Q: What does HSE06 give for the calcium thorium niobium oxide CaThNb₂O₈ (C2)?
A: The energy of formation is -3.2 eV per atom.

Task: estimate the r2SCAN+rVV10 result for the hafnium molybdenum boride Hf₉Mo₄B (P6₃/mmc).
Answer: energy of formation -0.2 eV per atom

Task: estimate the rev-vdW-DF2 result for the cesium silver chloride CsAgCl₄ (C2/c).
Answer: energy of formation -1.1 eV per atom

Task: estimate the r²SCAN result for the La-Ir compound LaIr₂ (Fd3̄m).
Answer: energy of formation -0.8 eV per atom

Q: What does r²SCAN give for the Er-Fe-Ir compound ErFeIr (Imma)?
A: The energy of formation is -0.7 eV per atom.

Q: What does r²SCAN give for CoZnGa (P4/nmm)?
A: The energy of formation is 0.0 eV per atom.

Task: estimate the r²SCAN result for SrAs₂O₆ (P6₃/mcm).
Answer: energy of formation -1.9 eV per atom

Q: What does r2SCAN+rVV10 give for the aluminum tin fluoride AlSnF₅ (Immm)?
A: The energy of formation is -3.2 eV per atom.

Q: What does r²SCAN give for garnet-type Sr₃Sc₂Ge₃O₁₂?
A: The energy of formation is -2.9 eV per atom.

Task: estimate the r2SCAN+rVV10 result for Sc2SeS2 (Fddd).
Answer: energy of formation -2.1 eV per atom

Task: estimate the r²SCAN result for GdNi2 (Fd-3m).
Answer: energy of formation -0.3 eV per atom

Q: What does HSE06 give for the sodium vanadium oxide NaV₃O₇ (Pmmn)?
A: The energy of formation is -2.5 eV per atom.